DFT results

CaHg2 [P6/mmm]; r2SCAN meta-GGA; Ca-projected mean phonon frequency 133 cm^-1; Hg-projected mean phonon frequency 66 cm^-1
Ca2SnO2S2 [C2/m]; r2SCAN meta-GGA; Ca-projected mean phonon frequency 198 cm^-1; Sn-projected mean phonon frequency 163 cm^-1; O-projected mean phonon frequency 421 cm^-1; S-projected mean phonon frequency 206 cm^-1
monoclinic AgMgGaTe3 [Cm]; r2SCAN+rVV10; Ag-projected mean phonon frequency 80 cm^-1; Mg-projected mean phonon frequency 231 cm^-1; Ga-projected mean phonon frequency 156 cm^-1; Te-projected mean phonon frequency 105 cm^-1
tetragonal SrAgF4 [I4/mcm]; r2SCAN meta-GGA; Ag-projected mean phonon frequency 147 cm^-1; Sr-projected mean phonon frequency 146 cm^-1; F-projected mean phonon frequency 255 cm^-1
triclinic Sr3YCr2O8 [P1]; r2SCAN+U; Sr-projected mean phonon frequency 151 cm^-1; Y-projected mean phonon frequency 166 cm^-1; Cr-projected mean phonon frequency 329 cm^-1; O-projected mean phonon frequency 394 cm^-1
tetragonal SmBi2O4I [P4/mmm]; r2SCAN meta-GGA; Sm-projected mean phonon frequency 133 cm^-1; Bi-projected mean phonon frequency 109 cm^-1; O-projected mean phonon frequency 376 cm^-1; I-projected mean phonon frequency 71 cm^-1
monoclinic BIT; r2SCAN meta-GGA; Bi-projected mean phonon frequency 96 cm^-1; Ti-projected mean phonon frequency 320 cm^-1; O-projected mean phonon frequency 389 cm^-1
cubic K2NiF6 (potassium hexafluoronickelate) [Fm-3m]; r2SCAN+U; K-projected mean phonon frequency 123 cm^-1; Ni-projected mean phonon frequency 400 cm^-1; F-projected mean phonon frequency 317 cm^-1
monoclinic Ca2AlF8 [C2/m]; r2SCAN meta-GGA; Ca-projected mean phonon frequency 218 cm^-1; Al-projected mean phonon frequency 431 cm^-1; F-projected mean phonon frequency 288 cm^-1
CuIn2PSe2 [I-4m2]; r2SCAN+rVV10; mean vibrational frequency 160 cm^-1; Debye temperature from the mean phonon frequency 307 K; width of the widest forbidden frequency range between phonon bands 89 cm^-1; zero-point energy 29.8 meV/atom; heat capacity per unit mass at constant volume and 298 K 0.291 J/g·K
tetragonal CuHg2GaSe4 [I-42m]; r2SCAN+rVV10; Cu-projected mean phonon frequency 117 cm^-1; Hg-projected mean phonon frequency 60 cm^-1; Ga-projected mean phonon frequency 168 cm^-1; Se-projected mean phonon frequency 154 cm^-1
anticotunnite dimagnesium silicide; r2SCAN meta-GGA; Mg-projected mean phonon frequency 202 cm^-1; Si-projected mean phonon frequency 228 cm^-1
trigonal YAl2Ge2 [P-3m1]; r2SCAN meta-GGA; Y-projected mean phonon frequency 126 cm^-1; Al-projected mean phonon frequency 250 cm^-1; Ge-projected mean phonon frequency 166 cm^-1
monoclinic NaBaP3O6N3H3 [C2/m]; r2SCAN meta-GGA; Na-projected mean phonon frequency 168 cm^-1; Ba-projected mean phonon frequency 100 cm^-1; P-projected mean phonon frequency 613 cm^-1; O-projected mean phonon frequency 484 cm^-1; N-projected mean phonon frequency 681 cm^-1; H-projected mean phonon frequency 1664 cm^-1
SbTe [P-3m1]; r2SCAN+rVV10; mean vibrational frequency 91 cm^-1; Debye temperature from the mean phonon frequency 174 K; width of the widest forbidden frequency range between phonon bands 0 cm^-1; zero-point energy 16.9 meV/atom; heat capacity per unit mass at constant volume and 298 K 0.196 J/g·K
wurtzite aluminium antimonide [P6_3mc]; r2SCAN+rVV10; Al-projected mean phonon frequency 278 cm^-1; Sb-projected mean phonon frequency 121 cm^-1
monoclinic CH4LiN3 (lithium guanidinate) [P2_1/c]; r2SCAN+rVV10; Li-projected mean phonon frequency 417 cm^-1; C-projected mean phonon frequency 962 cm^-1; N-projected mean phonon frequency 616 cm^-1; H-projected mean phonon frequency 1735 cm^-1
cubic ZnSi64 [P-43m]; r2SCAN meta-GGA; mean vibrational frequency 328 cm^-1; Debye temperature from the mean phonon frequency 630 K; width of the widest forbidden frequency range between phonon bands 0 cm^-1; zero-point energy 61.0 meV/atom; heat capacity per unit mass at constant volume and 298 K 0.694 J/g·K
triclinic Rb2Co(H2P2O7)2·2H2O [P-1]; r2SCAN+U; Rb-projected mean phonon frequency 70 cm^-1; Co-projected mean phonon frequency 201 cm^-1; H-projected mean phonon frequency 1629 cm^-1; P-projected mean phonon frequency 633 cm^-1; O-projected mean phonon frequency 495 cm^-1
Mg3PtO2(BO3)2 [C2/m]; r2SCAN meta-GGA; Mg-projected mean phonon frequency 323 cm^-1; Pt-projected mean phonon frequency 209 cm^-1; B-projected mean phonon frequency 898 cm^-1; O-projected mean phonon frequency 525 cm^-1
V3AlC2 [P63/mmc]; r2SCAN meta-GGA; V-projected mean phonon frequency 296 cm^-1; Al-projected mean phonon frequency 268 cm^-1; C-projected mean phonon frequency 642 cm^-1
monoclinic Y2Zr2O7 (yttrium zirconate) [C2/m]; r2SCAN meta-GGA; Y-projected mean phonon frequency 191 cm^-1; Zr-projected mean phonon frequency 248 cm^-1; O-projected mean phonon frequency 403 cm^-1
monoclinic RbFeSe2 [C2/c]; r2SCAN+rVV10; Rb-projected mean phonon frequency 69 cm^-1; Fe-projected mean phonon frequency 211 cm^-1; Se-projected mean phonon frequency 130 cm^-1
BaB2S6 [Cmce]; r2SCAN meta-GGA; Ba-projected mean phonon frequency 67 cm^-1; B-projected mean phonon frequency 608 cm^-1; S-projected mean phonon frequency 270 cm^-1